Simulation summary

HSE06 on r²SCAN geometries gives the 18 In atoms in non-crystalline In–Ga–Zn oxide with [In]:[Ga]:[Zn] = 1:2:1 (quenched, defect-free, sample ID 4) (remark: such values missed their lab check, which had only other elements; a learned potential made the glass) a mean absolute ¹¹⁵In NQCC (C_Q) over all In nuclei of 205 MHz, a mean absolute ¹¹⁵In quadrupolar coupling constant C_Q over the 7 sites coordinated by 5 O atoms of 221 MHz and a mean absolute ¹¹⁵In quadrupolar coupling constant C_Q over the 11 sites coordinated by 6 O atoms of 195 MHz.

r²SCAN with semicore states predicts that the 24 In atoms in non-crystalline InGaZnO₄ (quenched, defect-free, sample ID 8) (remark: such values missed their lab check, which had only other elements; a learned potential made the glass) has a mean absolute ¹¹⁵In NQCC (C_Q) over all In nuclei of 246 MHz, a mean absolute ¹¹⁵In quadrupolar coupling constant C_Q over the 8 sites coordinated by 5 O atoms of 298 MHz and a mean absolute ¹¹⁵In quadrupolar coupling constant C_Q over the 15 sites coordinated by 6 O atoms of 211 MHz.

r²SCAN predicts that the 28 In atoms in non-crystalline In–Ga–Zn oxide with [In]:[Ga]:[Zn] = 2:2:1 (quenched, defect-free, sample ID 1) (remark: such values missed their lab check, which had only other elements; a learned potential made the glass) has a mean absolute ¹¹⁵In NQCC (C_Q) over all In nuclei of 197 MHz, a mean absolute ¹¹⁵In quadrupolar coupling constant C_Q over the 12 sites coordinated by 5 O atoms of 209 MHz and a mean absolute ¹¹⁵In quadrupolar coupling constant C_Q over the 15 sites coordinated by 6 O atoms of 181 MHz.

r²SCAN with semicore states predicts that the 36 In atoms in non-crystalline In–Ga–Zn oxide with [In]:[Ga]:[Zn] = 2:1:1 (quenched, defect-free, sample ID 7) (remark: such values missed their lab check, which had only other elements; a learned potential made the glass) has a mean absolute ¹¹⁵In NQCC (C_Q) over all In nuclei of 200 MHz, a mean absolute ¹¹⁵In quadrupolar coupling constant C_Q over the 3 sites coordinated by 4 O atoms of 298 MHz, a mean absolute ¹¹⁵In quadrupolar coupling constant C_Q over the 17 sites coordinated by 5 O atoms of 190 MHz and a mean absolute ¹¹⁵In quadrupolar coupling constant C_Q over the 16 sites coordinated by 6 O atoms of 192 MHz.

LAK on r²SCAN geometries gives amorphous In-Ga-Zn oxide (In:Ga:Zn = 5:1:3) (defect-free) (remark: such values missed their lab check, which had only other elements; a learned potential made the glass) a mean absolute C_Q(¹¹⁵In), avg. of 4 quenched samples of 193 MHz, a smallest site-averaged ¹¹⁵In C_Q magnitude among 4 quenched models of 176 MHz, an average magnitude of the ¹¹⁵In quadrupole coupling constant C_Q, highest of 4 melt-quenched structures of 205 MHz and a scatter (1σ) of the mean size of the quadrupole coupling C_Q of ¹¹⁵In (over 4 quenched samples) of 12 MHz.

HSE06 on r²SCAN geometries gives non-crystalline In–Ga–Zn oxide with [In]:[Ga]:[Zn] = 10:1:1 (in the absence of defects) (remark: such values missed their lab check, which had only other elements; a learned potential made the glass) a mean absolute C_Q(¹¹⁵In), avg. of 4 quenched samples of 207 MHz, a smallest site-averaged ¹¹⁵In C_Q magnitude among 4 quenched models of 201 MHz, an average magnitude of the ¹¹⁵In quadrupole coupling constant C_Q, highest of 4 melt-quenched structures of 212 MHz and a scatter (1σ) of the mean size of the quadrupole coupling C_Q of ¹¹⁵In (over 4 quenched samples) of 4 MHz.

r²SCAN with semicore states gives the 7 In atoms in non-crystalline In–Ga–Zn oxide with [In]:[Ga]:[Zn] = 1:3:6 (quenched, defect-free, sample ID 2) (remark: such values missed their lab check, which had only other elements; a learned potential made the glass) a mean absolute ¹¹⁵In NQCC (C_Q) over all In nuclei of 209 MHz, a mean absolute ¹¹⁵In quadrupolar coupling constant C_Q over the 3 sites coordinated by 5 O atoms of 219 MHz and a mean absolute ¹¹⁵In quadrupolar coupling constant C_Q over the 4 sites coordinated by 6 O atoms of 202 MHz.

HSE06 on r²SCAN geometries predicts that the 18 In atoms in non-crystalline In–Ga–Zn oxide with [In]:[Ga]:[Zn] = 1:1:2 (quenched, defect-free, sample ID 6) (remark: such values missed their lab check, which had only other elements; a learned potential made the glass) has a mean absolute ¹¹⁵In NQCC (C_Q) over all In nuclei of 210 MHz, a mean absolute ¹¹⁵In quadrupolar coupling constant C_Q over the 8 sites coordinated by 5 O atoms of 234 MHz and a mean absolute ¹¹⁵In quadrupolar coupling constant C_Q over the 10 sites coordinated by 6 O atoms of 192 MHz.

r²SCAN with semicore states gives the 24 In atoms in non-crystalline In–Ga–Zn oxide with [In]:[Ga]:[Zn] = 2:1:3 (quenched, defect-free, sample ID 1) (remark: such values missed their lab check, which had only other elements; a learned potential made the glass) a mean absolute ¹¹⁵In NQCC (C_Q) over all In nuclei of 213 MHz, a mean absolute ¹¹⁵In quadrupolar coupling constant C_Q over the 5 sites coordinated by 5 O atoms of 245 MHz and a mean absolute ¹¹⁵In quadrupolar coupling constant C_Q over the 18 sites coordinated by 6 O atoms of 205 MHz.

LAK on r²SCAN geometries predicts that the 36 In atoms in amorphous In-Ga-Zn oxide (In:Ga:Zn = 3:2:1) (defect-free, quenched sample 1) (remark: such values missed their lab check, which had only other elements; a learned potential made the glass) has a mean absolute ¹¹⁵In NQCC (C_Q) over all In nuclei of 206 MHz, a mean absolute ¹¹⁵In quadrupolar coupling constant C_Q over the 17 sites coordinated by 5 O atoms of 233 MHz and a mean absolute ¹¹⁵In quadrupolar coupling constant C_Q over the 19 sites coordinated by 6 O atoms of 182 MHz.

r²SCAN gives the 48 In atoms in non-crystalline In–Ga–Zn oxide with [In]:[Ga]:[Zn] = 4:1:1 (quenched, defect-free, sample ID 2) (remark: such values missed their lab check, which had only other elements; a learned potential made the glass) a mean absolute ¹¹⁵In NQCC (C_Q) over all In nuclei of 195 MHz, a mean absolute ¹¹⁵In quadrupolar coupling constant C_Q over the 24 sites coordinated by 5 O atoms of 200 MHz and a mean absolute ¹¹⁵In quadrupolar coupling constant C_Q over the 23 sites coordinated by 6 O atoms of 192 MHz.

LAK on r²SCAN geometries gives non-crystalline In–Ga–Zn oxide with [In]:[Ga]:[Zn] = 1:1:4 (in the absence of defects) (remark: such values missed their lab check, which had only other elements; a learned potential made the glass) a mean absolute C_Q(¹¹⁵In), avg. of 4 quenched samples of 198 MHz, a smallest site-averaged ¹¹⁵In C_Q magnitude among 4 quenched models of 187 MHz, an average magnitude of the ¹¹⁵In quadrupole coupling constant C_Q, highest of 4 melt-quenched structures of 213 MHz and a scatter (1σ) of the mean size of the quadrupole coupling C_Q of ¹¹⁵In (over 4 quenched samples) of 11 MHz.